Computed values

r²SCAN run on Ti2TaMo3 in Cmmm finished: imaginary dielectric function ε_2 (interband only) at 0.5 eV = 84, imaginary dielectric function ε_2 (interband only) at 0.75 eV = 33, imaginary dielectric function ε_2 (interband only) at 1 eV = 23, imaginary dielectric function ε_2 (interband only) at 1.25 eV = 26, imaginary dielectric function ε_2 (interband only) at 1.5 eV = 14, imaginary dielectric function ε_2 (interband only) at 2 eV = 15
r²SCAN run on B6Ho2Ru in #55 finished: imaginary dielectric function ε_2 (interband only) at 3 eV = 16, imaginary dielectric function ε_2 (interband only) at 5 eV = 8.9
r²SCAN run on Al3ZnZr2 in #166 finished: imaginary dielectric function ε_2 (interband only) at 0.5 eV = 43, imaginary dielectric function ε_2 (interband only) at 0.75 eV = 33, imaginary dielectric function ε_2 (interband only) at 1 eV = 31, imaginary dielectric function ε_2 (interband only) at 1.25 eV = 29, imaginary dielectric function ε_2 (interband only) at 1.5 eV = 28, imaginary dielectric function ε_2 (interband only) at 2 eV = 29
r²SCAN run on Y2PtSi2 in P4/mbm finished: imaginary dielectric function ε_2 (interband only) at 0.5 eV = 21, imaginary dielectric function ε_2 (interband only) at 0.75 eV = 17, imaginary dielectric function ε_2 (interband only) at 1 eV = 14, imaginary dielectric function ε_2 (interband only) at 1.25 eV = 14, imaginary dielectric function ε_2 (interband only) at 1.5 eV = 15, imaginary dielectric function ε_2 (interband only) at 2 eV = 25
r²SCAN run on CuGaHf4 in #124 finished: imaginary dielectric function ε_2 (interband only) at 0.5 eV = 98, imaginary dielectric function ε_2 (interband only) at 0.75 eV = 59, imaginary dielectric function ε_2 (interband only) at 1 eV = 34, imaginary dielectric function ε_2 (interband only) at 1.25 eV = 24, imaginary dielectric function ε_2 (interband only) at 1.5 eV = 20, imaginary dielectric function ε_2 (interband only) at 2 eV = 15
r²SCAN run on Co2GeTi in #225 finished: imaginary dielectric function ε_2 (interband only) at 3 eV = 34, imaginary dielectric function ε_2 (interband only) at 5 eV = 9.9
r²SCAN run on Pd2Y3Zn in #123 finished: imaginary dielectric function ε_2 (interband only) at 3 eV = 6.5, imaginary dielectric function ε_2 (interband only) at 5 eV = 9.0
r²SCAN run on IrNbSr in #129 finished: imaginary dielectric function ε_2 (interband only) at 0.5 eV = 23, imaginary dielectric function ε_2 (interband only) at 0.75 eV = 10, imaginary dielectric function ε_2 (interband only) at 1 eV = 9.3, imaginary dielectric function ε_2 (interband only) at 1.25 eV = 6.9, imaginary dielectric function ε_2 (interband only) at 1.5 eV = 9.2, imaginary dielectric function ε_2 (interband only) at 2 eV = 13
r²SCAN run on CoRhSi in #129 finished: imaginary dielectric function ε_2 (interband only) at 0.5 eV = 54, imaginary dielectric function ε_2 (interband only) at 0.75 eV = 43, imaginary dielectric function ε_2 (interband only) at 1 eV = 35, imaginary dielectric function ε_2 (interband only) at 1.25 eV = 27, imaginary dielectric function ε_2 (interband only) at 1.5 eV = 22, imaginary dielectric function ε_2 (interband only) at 2 eV = 17
r²SCAN run on La2Pd3PtSb4 in P-4m2 finished: imaginary dielectric function ε_2 (interband only) at 3 eV = 10, imaginary dielectric function ε_2 (interband only) at 5 eV = 7.9
r²SCAN run on Ca2Ag2In3 in C2/m finished: imaginary dielectric function ε_2 (interband only) at 0.5 eV = 82, imaginary dielectric function ε_2 (interband only) at 0.75 eV = 53, imaginary dielectric function ε_2 (interband only) at 1 eV = 35, imaginary dielectric function ε_2 (interband only) at 1.25 eV = 28, imaginary dielectric function ε_2 (interband only) at 1.5 eV = 25, imaginary dielectric function ε_2 (interband only) at 2 eV = 17
r²SCAN run on As2ScTi in #166 finished: imaginary dielectric function ε_2 (interband only) at 0.5 eV = 24, imaginary dielectric function ε_2 (interband only) at 0.75 eV = 16, imaginary dielectric function ε_2 (interband only) at 1 eV = 18, imaginary dielectric function ε_2 (interband only) at 1.25 eV = 14, imaginary dielectric function ε_2 (interband only) at 1.5 eV = 14, imaginary dielectric function ε_2 (interband only) at 2 eV = 13
r²SCAN run on AcLiMgPt2 in #119 finished: imaginary dielectric function ε_2 (interband only) at 0.5 eV = 75, imaginary dielectric function ε_2 (interband only) at 0.75 eV = 49, imaginary dielectric function ε_2 (interband only) at 1 eV = 37, imaginary dielectric function ε_2 (interband only) at 1.25 eV = 19, imaginary dielectric function ε_2 (interband only) at 1.5 eV = 12, imaginary dielectric function ε_2 (interband only) at 2 eV = 12
r²SCAN run on Mg6IrIn2 in P-62m finished: imaginary dielectric function ε_2 (interband only) at 0.5 eV = 85, imaginary dielectric function ε_2 (interband only) at 0.75 eV = 63, imaginary dielectric function ε_2 (interband only) at 1 eV = 50, imaginary dielectric function ε_2 (interband only) at 1.25 eV = 29, imaginary dielectric function ε_2 (interband only) at 1.5 eV = 28, imaginary dielectric function ε_2 (interband only) at 2 eV = 23
r²SCAN run on BiCY3 in #127 finished: imaginary dielectric function ε_2 (interband only) at 0.5 eV = 30, imaginary dielectric function ε_2 (interband only) at 0.75 eV = 29, imaginary dielectric function ε_2 (interband only) at 1 eV = 21, imaginary dielectric function ε_2 (interband only) at 1.25 eV = 21, imaginary dielectric function ε_2 (interband only) at 1.5 eV = 14, imaginary dielectric function ε_2 (interband only) at 2 eV = 7.5
r²SCAN run on Ag3F12KLi4 in #204 finished: imaginary dielectric function ε_2 (interband only) at 3 eV = 1.1, imaginary dielectric function ε_2 (interband only) at 5 eV = 0.72
r²SCAN+rVV10 run on AsBi2Sb in #166 finished: imaginary dielectric function ε_2 (interband only) at 3 eV = 1.5, imaginary dielectric function ε_2 (interband only) at 5 eV = 0.66
r²SCAN run on AgMnOTe in #129 finished: imaginary dielectric function ε_2 (interband only) at 3 eV = 7.8, imaginary dielectric function ε_2 (interband only) at 5 eV = 6.5
r²SCAN run on Hf8Rh2O in C2/m finished: imaginary dielectric function ε_2 (interband only) at 3 eV = 15, imaginary dielectric function ε_2 (interband only) at 5 eV = 8.6
r²SCAN run on Co2IrNi5 in #71 finished: imaginary dielectric function ε_2 (interband only) at 3 eV = 15, imaginary dielectric function ε_2 (interband only) at 5 eV = 5.0
r²SCAN run on Ba2Ga4Pd5 in #69 finished: imaginary dielectric function ε_2 (interband only) at 3 eV = 7.7, imaginary dielectric function ε_2 (interband only) at 5 eV = 5.4
r²SCAN+rVV10 run on BrPb2Sb in #166 finished: imaginary dielectric function ε_2 (interband only) at 3 eV = 24, imaginary dielectric function ε_2 (interband only) at 5 eV = 3.8
r²SCAN run on InMg4Ni in #15 finished: imaginary dielectric function ε_2 (interband only) at 3 eV = 9.3, imaginary dielectric function ε_2 (interband only) at 5 eV = 2.1
r²SCAN run on NbTaTi2 in #216 finished: imaginary dielectric function ε_2 (interband only) at 3 eV = 16, imaginary dielectric function ε_2 (interband only) at 5 eV = 12
r²SCAN run on Ag4La5Pt in #123 finished: imaginary dielectric function ε_2 (interband only) at 0.5 eV = 57, imaginary dielectric function ε_2 (interband only) at 0.75 eV = 27, imaginary dielectric function ε_2 (interband only) at 1 eV = 20, imaginary dielectric function ε_2 (interband only) at 1.25 eV = 15, imaginary dielectric function ε_2 (interband only) at 1.5 eV = 14, imaginary dielectric function ε_2 (interband only) at 2 eV = 12
r²SCAN+rVV10 run on La3PtTe2 in I4/mmm finished: imaginary dielectric function ε_2 (interband only) at 3 eV = 6.5, imaginary dielectric function ε_2 (interband only) at 5 eV = 9.9
r²SCAN run on Al5HfPd6 in #71 finished: imaginary dielectric function ε_2 (interband only) at 3 eV = 8.3, imaginary dielectric function ε_2 (interband only) at 5 eV = 7.7
r²SCAN run on SnP in I4mm finished: imaginary dielectric function ε_2 (interband only) at 0.5 eV = 0.00, imaginary dielectric function ε_2 (interband only) at 0.75 eV = 0.00, imaginary dielectric function ε_2 (interband only) at 1 eV = 0.00, imaginary dielectric function ε_2 (interband only) at 1.25 eV = 0.18, imaginary dielectric function ε_2 (interband only) at 1.5 eV = 1.5, imaginary dielectric function ε_2 (interband only) at 2 eV = 13
r²SCAN run on Ge2Rh3Sc3Si in #189 finished: imaginary dielectric function ε_2 (interband only) at 0.5 eV = 18, imaginary dielectric function ε_2 (interband only) at 0.75 eV = 14, imaginary dielectric function ε_2 (interband only) at 1 eV = 19, imaginary dielectric function ε_2 (interband only) at 1.25 eV = 24, imaginary dielectric function ε_2 (interband only) at 1.5 eV = 22, imaginary dielectric function ε_2 (interband only) at 2 eV = 12
r²SCAN run on GaMoNb3 in #74 finished: imaginary dielectric function ε_2 (interband only) at 0.5 eV = 79, imaginary dielectric function ε_2 (interband only) at 0.75 eV = 71, imaginary dielectric function ε_2 (interband only) at 1 eV = 51, imaginary dielectric function ε_2 (interband only) at 1.25 eV = 46, imaginary dielectric function ε_2 (interband only) at 1.5 eV = 44, imaginary dielectric function ε_2 (interband only) at 2 eV = 38
r²SCAN run on Mn6Ga2C in P4/mmm finished: imaginary dielectric function ε_2 (interband only) at 3 eV = 15, imaginary dielectric function ε_2 (interband only) at 5 eV = 11
r²SCAN run on La2PtRh in #38 finished: imaginary dielectric function ε_2 (interband only) at 0.5 eV = 27, imaginary dielectric function ε_2 (interband only) at 0.75 eV = 24, imaginary dielectric function ε_2 (interband only) at 1 eV = 25, imaginary dielectric function ε_2 (interband only) at 1.25 eV = 25, imaginary dielectric function ε_2 (interband only) at 1.5 eV = 20, imaginary dielectric function ε_2 (interband only) at 2 eV = 22